Calculated properties

r2SCAN+U gives Cu3CoCl2F6 (C2/m) a main component Vzz of the EFG tensor at Co of -8.00 ×10²¹ V/m², an asymmetry parameter of the electric field gradient at Co of 0.97, a Co quadrupolar coupling magnitude of 81.2 MHz, a maximum cobalt nuclear quadrupole resonance (NQR) frequency of 15.7 MHz, a main component Vzz of the EFG tensor at Cl of -13.4 ×10²¹ V/m² and an asymmetry parameter of the electric field gradient at Cl of 0.35.

r2SCAN meta-GGA gives RbHg2GaF8 (P-1) a calculated direct band gap with SOC of 2.77 eV.

r2SCAN meta-GGA predicts that CoNiRh intermetallic (Imm2) has a net magnetic moment μ of 1.23 μB/atom.

r2SCAN meta-GGA gives Zr₂Zn₃ intermetallic (Cmcm) a 4d-projected local density of states at the Fermi level per eV per zirconium atom of 1.31 and a 3d-projected local density of states at the Fermi level per eV per zinc atom of 0.022.

r2SCAN+rVV10 predicts that Rb3NpSb2Te6 (C2/m) has a Bader partial charge averaged over Rb sites of 0.77 e, a Bader partial charge averaged over Np sites of 1.67 e, a Bader partial charge averaged over Sb sites of 0.74 e and a Bader partial charge averaged over Te sites of -0.91 e.

r2SCAN meta-GGA predicts that LaCoNi2 (R-3m) has a bare plasma frequency ωpl of 3.64 eV, a Fermi velocity vF (rms) of 3.80 ×10⁵ m/s, an interconnect figure of merit ρλ of 14.9 ×10⁻¹⁶ Ω m², a smallest intraband plasma frequency of 2.78 eV, a largest intraband plasma frequency of 4.00 eV and a ρλ along the most favorable axis of 12.4 ×10⁻¹⁶ Ω m².

r2SCAN meta-GGA gives B27 iron monoboride a stiffness coefficient c11 of 361 GPa, a stiffness coefficient c12 of 175 GPa, a stiffness coefficient c13 of 124 GPa, a stiffness coefficient c22 of 496 GPa, a stiffness coefficient c23 of 120 GPa and a stiffness coefficient c33 of 459 GPa.

HSE06 hybrid DFT predicts that the potassium thallium scandium chloride K₂TlScCl₆ (R3) has a calculated electronic band gap of 4.64 eV.

r2SCAN meta-GGA gives the holmium tantalum oxide Ho₃TaO₇ (C222₁) a hole effective mass along the a axis of 1.2 m₀, a hole effective mass along the b axis of 2.7 m₀ and a hole eff. mass (c direction) of 3.4 m₀.

r2SCAN meta-GGA gives Rb10Au4Se (R-3m) a 5d-projected local density of states at the Fermi level per eV per gold atom of 0.006 and a 4p-projected local density of states at the Fermi level per eV per selenium atom of 0.10.

r2SCAN meta-GGA gives BaMg4Sn8 (I4/mmm) a volume of 26.7 Å^3/atom.

r2SCAN meta-GGA gives MgCrRh₁₄ intermetallic (P4/mmm) a volume of 13.8 Å^3/atom.

r2SCAN meta-GGA predicts that Ba₂AuAl₇ intermetallic (P4̄m2) has a calculated electronic band gap of 0.00 eV.

r2SCAN meta-GGA gives the strontium copper silver antimonide Sr₂Cu₃AgSb₄ (P4̄m2) a mean atoms-in-molecules (AIM) basin volume for Sr of 19.8 Å3, a mean atoms-in-molecules (AIM) basin volume for Cu of 17.0 Å3, a mean atoms-in-molecules (AIM) basin volume for Ag of 21.5 Å3 and a mean atoms-in-molecules (AIM) basin volume for Sb of 30.2 Å3.

r2SCAN meta-GGA gives Zr4IrPd (Cmmm) a bare plasma frequency ωpl of 3.97 eV, a Fermi velocity vF (rms) of 4.45 ×10⁵ m/s, an interconnect figure of merit ρλ of 15.1 ×10⁻¹⁶ Ω m², a smallest intraband plasma frequency of 3.78 eV, a largest intraband plasma frequency of 4.21 eV and a ρλ along the most favorable axis of 14.5 ×10⁻¹⁶ Ω m².

r2SCAN meta-GGA predicts that the palladium copper phosphide Pd₆Cu₅P (Immm) has a volume of 13.3 Å^3/atom.